Calculated properties

Fe3GaB (space group C2/m, No. 12) was studied in HSE06, where its calculated band gap equals 0.00 eV. Within HSE06, TlCo2PaO6 (space group Cmcm, No. 63) is found to have a calculated band gap of 3.32 eV. Within HSE06, K2PbPuTe4 (space group P2/m, No. 10) is found to have a calculated band gap of 0.09 eV. Within HSE06, C4H8Br2O2Zn (space group P21/c, No. 14) is found to have a calculated band gap of 5.92 eV. RbMoBr6 (space group C2/c, No. 15) was studied in HSE06, where its calculated band gap equals 1.06 eV. Within HSE06, RbCuScSe3 (space group P21/m) is found to have a calculated band gap of 0.00 eV. Pd8P2S (space group C2/m, No. 12) was studied in HSE06, where its calculated band gap equals 0.00 eV. Within HSE06, C14H10CoN6O4 (space group Cc, No. 9) is found to have a calculated band gap of 4.09 eV.